Computed values

When the insertion of AlCl into the H₃Si–OH bond is calculated with CCSD(T) (PySCF, basis: cc-pV(T+d)Z), the ΔE‡ for insertion is 47.83 kJ/mol.

When the insertion of Al(NH₂) into the H₃Si–SiH₃ bond is calculated with CCSD(T) at the basis limit, the ΔE‡ for insertion is 121.69 kJ/mol, the energy of reaction is -96.83 kJ/mol and the singlet–triplet gap of the inserting species is 251.27 kJ/mol.

We ran CCSD(T) (PySCF, basis: cc-pV(T+d)Z) on the insertion of CF₂ into the H₃CH₂Si–NH₂ bond and found that its ΔE‡ for insertion is 12.91 kJ/mol.

We ran ωB97M-V (Psi4, def2-TZVPD) on FH₂Si–Cl bond activation via Al(CH₃) insertion and found that its ΔE‡ for insertion is 17.76 kJ/mol.

When the insertion of SiH(NH2) into H3Si-SH is calculated with HSE06 (Psi4), the ΔE‡ for insertion is 14.25 kJ/mol.

We ran CCSD(T) (PySCF, basis: cc-pV(T+d)Z) on the insertion of SiHCl into the HOH₂Si–NH₂ bond and found that its ΔE‡ for insertion is -24.17 kJ/mol.

When the insertion of SnCl2 into H3Si-GeH3 is calculated with ωB97M-V (Psi4), the ΔE‡ for insertion is 147.78 kJ/mol.

When the insertion of In(CH₃) into the H₃Si–SiH₃ bond is calculated with CCSD(T) at the basis limit, the ΔE‡ for insertion is 114.71 kJ/mol, the energy of reaction is -41.74 kJ/mol and the singlet–triplet gap of the inserting species is 196.70 kJ/mol.

When the insertion of AlH into the H₃Si–SiH₂OH bond is calculated with ωB97M-V (Psi4), the ΔE‡ for insertion is 49.40 kJ/mol.

When the insertion of GeFCl into the H₃C–SiH₃ bond is calculated with CCSD(T) at the basis limit, the ΔE‡ for insertion is 178.24 kJ/mol, the energy of reaction is -47.01 kJ/mol and the singlet–triplet gap of the inserting species is 315.27 kJ/mol.

We ran CCSD(T) at the basis limit on H₃Si–F bond activation via GaF insertion and found that its ΔE‡ for insertion is 145.73 kJ/mol and its energy of reaction is 44.63 kJ/mol.

We ran CCSD(T) (Psi4, basis: cc-pV(T+d)Z) on the insertion of SiH₂ into the H₃C–SiH₂CH₃ bond and found that its ΔE‡ for insertion is 51.25 kJ/mol.